Formula  Case  Functional  Remark  Calculated average in-gap impurity band energy relative to the VBM [eV]  Calculated lower edge of the impurity band (IB) in the bandgap relative to E_V [eV]  Calculated highest energy of the in-gap dopant band relative to the VB edge [eV]  Filling fraction of the dopant-induced band in the gap [%]  Percentage bismuth character of the dopant-induced band in the gap [%]  Projection of the in-gap impurity band onto the atoms adjacent to Bi [%]
β-Ga2O3 (C2/m) with Bi on 1.67% of the Ga sites (6.3×10²⁰ cm⁻³)  periodic array of neutral dopants, site beside 6 O, at the undoped r2SCAN lattice, no spin-orbit coupling  LAK on r²SCAN geometries  not checked against measurements  1.27  1.21  1.28  100  28  60